Calculated properties

Calculations on Gd3YO6 in R-3, #148 with r²SCAN yield an E_f of -3.75 eV/atom.

Calculations on BaRh2Ga2 in Fddd with r²SCAN yield an E_f of -0.75 eV/atom.

With r²SCAN, we obtain for K2NdP5O15 in Cc, #9 an E_f of -2.61 eV/atom.

With r²SCAN, we obtain for layered perovskite distrontium ruthenate an E_f of -2.35 eV/atom.

With HSE06, we obtain for MgGeTeO6 in P312, #149 an E_f of -1.65 eV/atom.

With r²SCAN, we obtain for MgNi2O3 in Immm, #71 an E_f of -1.78 eV/atom.

Calculations on dolomite-type barium titanium borate with r²SCAN yield an E_f of -3.05 eV/atom.

With r²SCAN, we obtain for Zr2V3Fe in R-3m, #166 an E_f of -0.05 eV/atom.